Computed values

| crystal | symmetry | system | theory | remark | result |
|---|---|---|---|---|---|
| YGe₂TaO₈ | I4̄, #82 | neutral Li interstitial defect, 24-atom simulation cell | DD-r²SCANH | - | calculated largest energy gap near the Fermi level 3.929 eV; calculated HOMO-LUMO energy gap ΔEHL 0.000 eV; M_tot per cell 1 μB; largest single-site spin moment (m_max) 0.393 μB |
| La5GaSe4 | I4/m | (100) surface, 14.4 Å film | r²SCAN+D4 | doubtful: it includes the strain energy of another functional's geometry | surface energy σ 0.99 J m-2 |
| YZn₂Ga₂ | I4/mmm, #139 | (100) slab, t_film = 12.1 Å | r²SCAN+D3(BJ)-ATM | - | D(E) averaged from about 0.2 eV below to about 0.2 eV above EF 0.343 states/eV per atom |
| CrRh₄Ga₃ | R3̄m, #166 | neutral Ga vacancy (14-fold site), 32-atom cell, μi = μi(pure element) | r2SCAN | - | formation energy 2.59 eV |